{"formula": "RuAl(001)/BaTiO3(001)/RuAl(001) capacitor (P4mm film, Ru-terminated electrodes) under short-circuit boundary conditions", "case": "16 cation planes thick, ending in TiO2 below and BaO above, CsCl-type RuAl strained to fit the film, abrupt single-domain model, at the bottom electrode", "xc": "LDA on r2SCAN+rVV10 geometries", "remark": "the same calculation in r2SCAN+rVV10 missed its lab check; the electrode is strained by up to 5.9%; carriers spilled into the film in r2SCAN+rVV10, so barriers and fields reflect a pinned band edge, not the interface; includes any change in the interface's bonding", "ferroelectric modulation of the electron barrier height (polarisation away from minus towards the electrode) [eV]": 0.52}
{"formula": "wurtzite AlN(0001) thin-film capacitor with its top and bottom Ir(001) electrodes shorted together", "case": "film thickness 8 cation planes, face-centered cubic iridium strained in-plane to match the film, atomically sharp interfaces, single-domain state", "xc": "PBEsol on r2SCAN+rVV10 geometries", "remark": "the same calculation in r2SCAN+rVV10 missed its lab check; includes any change in the interface's bonding", "ferroelectric modulation of the electron barrier height (polarisation away from minus towards the electrode) [eV]": -0.51}